PBEsol predicts that the (11-20) RuMo surface (space group P-6m2) (4.1 Å film) has a mean distance to the nearest neighbour of 2.516 Å, a distance between the film's outermost nuclei of 2.509 Å and a shortest distance between two atoms of 2.478 Å.
r2SCAN predicts that the (11-20) TaAlCSi surface (space group R3m) (6.1 Å film) has a mean distance to the nearest neighbour of 2.113 Å, a distance between the film's outermost nuclei of 5.071 Å and a shortest distance between two atoms of 1.966 Å.
PBEsol predicts that the (11-20) surface of Zr2InC MAX phase (space group P63/mmc) (5.0 Å film) has a mean distance to the nearest neighbour of 2.406 Å, a distance between the film's outermost nuclei of 3.146 Å and a shortest distance between two atoms of 2.160 Å.
PBE predicts that the (100) surface of NbW2Mo2 (space group C2/m) (19.6 Å film) has a mean distance to the nearest neighbour of 2.690 Å, a distance between the film's outermost nuclei of 17.97 Å and a shortest distance between two atoms of 2.598 Å.
PBE gives the (10-10) SnTiCu surface (space group P63mc) (15.3 Å film) a mean distance to the nearest neighbour of 2.671 Å, a distance between the film's outermost nuclei of 14.24 Å and a shortest distance between two atoms of 2.554 Å.
PBEsol predicts that the (010) ZnHgCd3Te5 surface (space group Cm) (9.1 Å film) has a mean distance to the nearest neighbour of 2.701 Å, a distance between the film's outermost nuclei of 7.388 Å and a shortest distance between two atoms of 2.578 Å.
PBE predicts that an isolated sheet of InSbTe2Se has a mean distance to the nearest neighbour of 2.877 Å, a height between the outermost atoms of 7.299 Å, a lattice constant a of 4.262 Å, a lattice constant b of 7.179 Å, a mean distance from Te to its 3 nearest neighbours of 3.037 Å and a mean distance from Se to its 3 nearest neighbours of 2.792 Å.
PBEsol predicts that the (010) Si3CSn2 surface (space group Imm2) (5.9 Å film) has a mean distance to the nearest neighbour of 2.204 Å, a distance between the film's outermost nuclei of 4.058 Å and a shortest distance between two atoms of 1.998 Å.
PBEsol gives the (10-10) NiAs-type NiBi surface (10.7 Å film) a mean distance to the nearest neighbour of 2.596 Å, a distance between the film's outermost nuclei of 9.212 Å and a shortest distance between two atoms of 2.518 Å.
PBE+D3(BJ) predicts that an isolated sheet of Bi2Sb2S3Te3 (space group Cm) (2 layers) has a mean distance to the nearest neighbour of 2.798 Å, a height between the outermost atoms of 17.07 Å and a mean spacing of the layers of 9.691 Å.
r2SCAN gives the (11-20) surface of MgZnTe2 (space group P3m1) (4.4 Å film) a mean distance to the nearest neighbour of 2.615 Å, a distance between the film's outermost nuclei of 2.815 Å and a shortest distance between two atoms of 2.575 Å.
PBEsol gives the (11-20) VTaN2 surface (space group P-6m2) (4.3 Å film) a mean distance to the nearest neighbour of 1.993 Å, a distance between the film's outermost nuclei of 2.802 Å and a shortest distance between two atoms of 1.920 Å.
PBEsol predicts that a (0001) slab of Gd2O3 (gadolinium oxide) (space group R-3c) (5.0 Å film) has a mean distance to the nearest neighbour of 2.130 Å, a distance between the film's outermost nuclei of 3.816 Å and a shortest distance between two atoms of 2.088 Å.
PBE gives the (110) surface of L10 AuCu (space group P4/mmm) (12.3 Å film) a mean distance to the nearest neighbour of 2.687 Å, a distance between the film's outermost nuclei of 10.24 Å and a shortest distance between two atoms of 2.660 Å.
PBE predicts that a (010) slab of ZnAs (zinc monoarsenide) (space group Pbca) (11.0 Å film) has a mean distance to the nearest neighbour of 2.475 Å, a distance between the film's outermost nuclei of 9.089 Å and a shortest distance between two atoms of 2.449 Å.
PBEsol gives the (010) Cr2Nb2CN surface (space group P21/m) (7.6 Å film) (remark: doubtful) a mean distance to the nearest neighbour of 2.006 Å, a distance between the film's outermost nuclei of 6.275 Å and a shortest distance between two atoms of 1.891 Å.
PBEsol predicts that the (100) V2YLaO8 surface (space group I-4m2) (7.3 Å film) has a mean distance to the nearest neighbour of 1.804 Å, a distance between the film's outermost nuclei of 6.298 Å and a shortest distance between two atoms of 1.649 Å.
PBEsol gives the (100) Cu2NiCo surface (space group I-4m2) (5.3 Å film) a mean distance to the nearest neighbour of 2.435 Å, a distance between the film's outermost nuclei of 3.541 Å and a shortest distance between two atoms of 2.412 Å.
PBE gives the (010) surface of LuTaO4 (space group Pc) (10.2 Å film) a mean distance to the nearest neighbour of 1.946 Å and a shortest distance between two atoms of 1.849 Å.
PBEsol gives a (0001)-oriented slab of SnMn3 (about 8 Å thick, with Ti for the outermost Mn) a mean distance to the nearest neighbour of 2.527 Å, a height between the outermost atoms of 7.913 Å and a distance from a replaced site to the nearest atom of the rest of the film of 2.463 Å.
PBEsol gives the (100) surface of CaPd2Si2 (space group I4/mmm) (6.2 Å film) a mean distance to the nearest neighbour of 2.515 Å, a distance between the film's outermost nuclei of 4.327 Å and a shortest distance between two atoms of 2.336 Å.
PBE gives the (100) CuAgCeGe2 surface (space group I-4m2) (4.2 Å film) a mean distance to the nearest neighbour of 2.597 Å, a distance between the film's outermost nuclei of 3.364 Å and a shortest distance between two atoms of 2.429 Å.
PBEsol predicts that the (11-20) surface of MoP (space group P-6m2) (11.2 Å film) has a mean distance to the nearest neighbour of 2.408 Å, a distance between the film's outermost nuclei of 9.893 Å and a shortest distance between two atoms of 2.357 Å.
r2SCAN predicts that the (0001) Ga2InAu2 surface (space group P63/mmc) (19.3 Å film) has a mean distance to the nearest neighbour of 2.641 Å, a distance between the film's outermost nuclei of 17.37 Å and a shortest distance between two atoms of 2.551 Å.